Calculated properties

Calculations on tetragonal ZnCoON (space group P4/nmm, #129) with r2SCAN yield a F_vib(50 K) of 61 meV per atom, a F_vib(100 K) of 60 meV per atom, a F_vib(200 K) of 50 meV per atom, a F_vib(298 K) of 32 meV per atom, a F_vib(600 K) of -59 meV per atom and a F_vib(1000 K) of -235 meV per atom. With r2SCAN, we obtain for RbAlSiO4 (space group Pna21) a F_vib(50 K) of 83 meV per atom, a F_vib(100 K) of 81 meV per atom, a F_vib(200 K) of 70 meV per atom, a F_vib(298 K) of 52 meV per atom, a F_vib(600 K) of -35 meV per atom and a F_vib(1000 K) of -202 meV per atom. Calculations on tetragonal La2Zr2O5S2 (space group I4/mmm, #139) with r2SCAN yield a F_vib(50 K) of 53 meV per atom, a F_vib(100 K) of 51 meV per atom, a F_vib(200 K) of 39 meV per atom, a F_vib(298 K) of 19 meV per atom, a F_vib(600 K) of -83 meV per atom and a F_vib(1000 K) of -274 meV per atom. Calculations on triclinic SrWN3 (space group P1, #1) with r2SCAN yield a F_vib(50 K) of 70 meV per atom, a F_vib(100 K) of 68 meV per atom, a F_vib(200 K) of 58 meV per atom, a F_vib(298 K) of 39 meV per atom, a F_vib(600 K) of -52 meV per atom and a F_vib(1000 K) of -226 meV per atom. Calculations on tetragonal Ta2Te (space group P4/nmm, #129) with r2SCAN+rVV10 yield a F_vib(50 K) of 23 meV per atom, a F_vib(100 K) of 17 meV per atom, a F_vib(200 K) of -7 meV per atom, a F_vib(298 K) of -43 meV per atom, a F_vib(600 K) of -196 meV per atom and a F_vib(1000 K) of -460 meV per atom. With r2SCAN+U, we obtain for delafossite CuCoO2 (space group R-3m) a F_vib(50 K) of 77 meV per atom, a F_vib(100 K) of 76 meV per atom, a F_vib(200 K) of 68 meV per atom, a F_vib(298 K) of 55 meV per atom, a F_vib(600 K) of -22 meV per atom and a F_vib(1000 K) of -176 meV per atom. With r2SCAN+rVV10, we obtain for anorpiment (arsenic trisulfide) a F_vib(50 K) of 38 meV per atom, a F_vib(100 K) of 33 meV per atom, a F_vib(200 K) of 14 meV per atom, a F_vib(298 K) of -14 meV per atom, a F_vib(600 K) of -144 meV per atom and a F_vib(1000 K) of -374 meV per atom. Calculations on orthorhombic Sr2InAlO5 (space group Cmc21, #36) with r2SCAN yield a F_vib(50 K) of 60 meV per atom, a F_vib(100 K) of 59 meV per atom, a F_vib(200 K) of 48 meV per atom, a F_vib(298 K) of 30 meV per atom, a F_vib(600 K) of -63 meV per atom and a F_vib(1000 K) of -242 meV per atom. Calculations on cubic MgAlF6 (space group Fm-3m, #225) with r2SCAN yield a F_vib(50 K) of 55 meV per atom, a F_vib(100 K) of 53 meV per atom, a F_vib(200 K) of 42 meV per atom, a F_vib(298 K) of 22 meV per atom, a F_vib(600 K) of -77 meV per atom and a F_vib(1000 K) of -266 meV per atom. Calculations on monoclinic BaCu(TeO3)2 (space group C2/c, #15) with r2SCAN yield a F_vib(50 K) of 57 meV per atom, a F_vib(100 K) of 53 meV per atom, a F_vib(200 K) of 38 meV per atom, a F_vib(298 K) of 14 meV per atom, a F_vib(600 K) of -96 meV per atom and a F_vib(1000 K) of -298 meV per atom. Calculations on Y2MgTe4 (space group C2/m) with r2SCAN+rVV10 yield a F_vib(50 K) of 21 meV per atom, a F_vib(100 K) of 15 meV per atom, a F_vib(200 K) of -11 meV per atom, a F_vib(298 K) of -48 meV per atom, a F_vib(600 K) of -207 meV per atom and a F_vib(1000 K) of -478 meV per atom. Calculations on Tb2SnS5 (space group Pbam) with r2SCAN yield a F_vib(50 K) of 36 meV per atom, a F_vib(100 K) of 32 meV per atom, a F_vib(200 K) of 16 meV per atom, a F_vib(298 K) of -11 meV per atom, a F_vib(600 K) of -137 meV per atom and a F_vib(1000 K) of -361 meV per atom. With r2SCAN+rVV10, we obtain for Al2TeS2 (space group I41md) a F_vib(50 K) of 46 meV per atom, a F_vib(100 K) of 43 meV per atom, a F_vib(200 K) of 27 meV per atom, a F_vib(298 K) of 3 meV per atom, a F_vib(600 K) of -112 meV per atom and a F_vib(1000 K) of -322 meV per atom. With r2SCAN+rVV10, we obtain for orthorhombic Ba2MgZrSe5 (space group Cmc21, #36) a F_vib(50 K) of 24 meV per atom, a F_vib(100 K) of 18 meV per atom, a F_vib(200 K) of -6 meV per atom, a F_vib(298 K) of -42 meV per atom, a F_vib(600 K) of -196 meV per atom and a F_vib(1000 K) of -460 meV per atom. With r2SCAN+rVV10, we obtain for triclinic C3H5N9 (space group P-1, #2) a F_vib(50 K) of 194 meV per atom, a F_vib(100 K) of 193 meV per atom, a F_vib(200 K) of 187 meV per atom, a F_vib(298 K) of 178 meV per atom, a F_vib(600 K) of 132 meV per atom and a F_vib(1000 K) of 32 meV per atom. Calculations on tetragonal SrCaW2O8 (space group I-4m2, #119) with r2SCAN yield a F_vib(50 K) of 65 meV per atom, a F_vib(100 K) of 62 meV per atom, a F_vib(200 K) of 49 meV per atom, a F_vib(298 K) of 27 meV per atom, a F_vib(600 K) of -76 meV per atom and a F_vib(1000 K) of -267 meV per atom. Calculations on Ca4TbO(BO3)3 (space group Cm) with r2SCAN yield a F_vib(50 K) of 86 meV per atom, a F_vib(100 K) of 85 meV per atom, a F_vib(200 K) of 76 meV per atom, a F_vib(298 K) of 61 meV per atom, a F_vib(600 K) of -19 meV per atom and a F_vib(1000 K) of -177 meV per atom. Calculations on orthorhombic copper cadmium germanium selenide (space group Pmn21, #31) with r2SCAN yield a F_vib(50 K) of 25 meV per atom, a F_vib(100 K) of 20 meV per atom, a F_vib(200 K) of -4 meV per atom, a F_vib(298 K) of -39 meV per atom, a F_vib(600 K) of -189 meV per atom and a F_vib(1000 K) of -449 meV per atom. Calculations on Ba4Bi2O (space group I4mm) with r2SCAN+rVV10 yield a F_vib(50 K) of 16 meV per atom, a F_vib(100 K) of 7 meV per atom, a F_vib(200 K) of -26 meV per atom, a F_vib(298 K) of -71 meV per atom, a F_vib(600 K) of -254 meV per atom and a F_vib(1000 K) of -556 meV per atom. With r2SCAN, we obtain for YbMgNiH4 (space group P213) a F_vib(50 K) of 119 meV per atom, a F_vib(100 K) of 116 meV per atom, a F_vib(200 K) of 106 meV per atom, a F_vib(298 K) of 91 meV per atom, a F_vib(600 K) of 16 meV per atom and a F_vib(1000 K) of -130 meV per atom. With r2SCAN+rVV10, we obtain for monoclinic TiSnO3 (space group P21/m, #11) a F_vib(50 K) of 62 meV per atom, a F_vib(100 K) of 60 meV per atom, a F_vib(200 K) of 48 meV per atom, a F_vib(298 K) of 29 meV per atom, a F_vib(600 K) of -67 meV per atom and a F_vib(1000 K) of -249 meV per atom. Calculations on orthorhombic C6H4Cl2N2NiS (space group Pmma, #51) with r2SCAN+rVV10 yield a F_vib(50 K) of 163 meV per atom, a F_vib(100 K) of 162 meV per atom, a F_vib(200 K) of 155 meV per atom, a F_vib(298 K) of 143 meV per atom, a F_vib(600 K) of 83 meV per atom and a F_vib(1000 K) of -38 meV per atom. Calculations on barite-type potassium perchlorate with r2SCAN yield a F_vib(50 K) of 82 meV per atom, a F_vib(100 K) of 78 meV per atom, a F_vib(200 K) of 63 meV per atom, a F_vib(298 K) of 41 meV per atom, a F_vib(600 K) of -60 meV per atom and a F_vib(1000 K) of -245 meV per atom. With r2SCAN, we obtain for tetragonal Mg2Rh (space group I4/mmm, #139) a F_vib(50 K) of 39 meV per atom, a F_vib(100 K) of 36 meV per atom, a F_vib(200 K) of 22 meV per atom, a F_vib(298 K) of -3 meV per atom, a F_vib(600 K) of -120 meV per atom and a F_vib(1000 K) of -334 meV per atom. Calculations on monoclinic erbium chloride (space group C2/m, #12) with r2SCAN+rVV10 yield a F_vib(50 K) of 28 meV per atom, a F_vib(100 K) of 22 meV per atom, a F_vib(200 K) of -2 meV per atom, a F_vib(298 K) of -36 meV per atom, a F_vib(600 K) of -185 meV per atom and a F_vib(1000 K) of -442 meV per atom. With r2SCAN+U, we obtain for manganite (manganese oxyhydroxide) a F_vib(50 K) of 129 meV per atom, a F_vib(100 K) of 129 meV per atom, a F_vib(200 K) of 124 meV per atom, a F_vib(298 K) of 113 meV per atom, a F_vib(600 K) of 52 meV per atom and a F_vib(1000 K) of -76 meV per atom. Calculations on NiIn2Se4 (space group P1) with r2SCAN+rVV10 yield a F_vib(50 K) of 25 meV per atom, a F_vib(100 K) of 19 meV per atom, a F_vib(200 K) of -5 meV per atom, a F_vib(298 K) of -40 meV per atom, a F_vib(600 K) of -192 meV per atom and a F_vib(1000 K) of -453 meV per atom. Calculations on trigonal BaCaMg2Si2 (space group P-3m1, #164) with r2SCAN yield a F_vib(50 K) of 33 meV per atom, a F_vib(100 K) of 29 meV per atom, a F_vib(200 K) of 10 meV per atom, a F_vib(298 K) of -19 meV per atom, a F_vib(600 K) of -151 meV per atom and a F_vib(1000 K) of -385 meV per atom. With r2SCAN+U, we obtain for gillespite II (BaFeSi4O10) a F_vib(50 K) of 90 meV per atom, a F_vib(100 K) of 88 meV per atom, a F_vib(200 K) of 79 meV per atom, a F_vib(298 K) of 63 meV per atom, a F_vib(600 K) of -15 meV per atom and a F_vib(1000 K) of -171 meV per atom. With r2SCAN+U, we obtain for monoclinic LiCo2O4 (space group P2/m, #10) a F_vib(50 K) of 80 meV per atom, a F_vib(100 K) of 80 meV per atom, a F_vib(200 K) of 75 meV per atom, a F_vib(298 K) of 64 meV per atom, a F_vib(600 K) of -2 meV per atom and a F_vib(1000 K) of -144 meV per atom. With r2SCAN, we obtain for monoclinic dicalcium silicate (space group P21/c, #14) a F_vib(50 K) of 76 meV per atom, a F_vib(100 K) of 75 meV per atom, a F_vib(200 K) of 67 meV per atom, a F_vib(298 K) of 53 meV per atom, a F_vib(600 K) of -27 meV per atom and a F_vib(1000 K) of -186 meV per atom. Calculations on orthorhombic ZnNiSnO4 (space group Imma, #74) with r2SCAN+U yield a F_vib(50 K) of 65 meV per atom, a F_vib(100 K) of 64 meV per atom, a F_vib(200 K) of 56 meV per atom, a F_vib(298 K) of 41 meV per atom, a F_vib(600 K) of -43 meV per atom and a F_vib(1000 K) of -210 meV per atom.